[DFT-PBEsol] Al3P2As in Imm2: mh* (harmonic average over directions) = 0.340 mₑ, VRH shear modulus G = 43.39 GPa, Young's modulus E in the Hill approximation = 110.6 GPa, ν_VRH = 0.275, empirically predicted hardness HV = 6.552 GPa
[HISS] MgSrS2O8 in R-3, #148 (remark: doubtful): mh* (harmonic average over directions) = 3.100 mₑ
[revTPSS] CaKRbH4 in I4mm, #107 (remark: doubtful): mh* (harmonic average over directions) = 2.245 mₑ
[vdW-DF-C09] BiNaSeTe in R3m, #160 (remark: doubtful): mh* (harmonic average over directions) = 0.707 mₑ